Computed values

* Y6FeBr10 (P-1): r²SCAN+rVV10 average Bader charge of Y 1.71 e, average Bader charge of Fe -2.64 e, average Bader charge of Br -0.76 e
* rubidium manganese chloride Rb2MnCl6 (Fm-3m): r²SCAN+U+rVV10 mean-field transition temperature TMF 7.0 K, TCW -21 K, width of the magnon spectrum 2.4 meV, fastest spin-wave speed 1.8 km s⁻¹; vs measured: Curie-Weiss temperature = -26 K (K2PtCl6 type)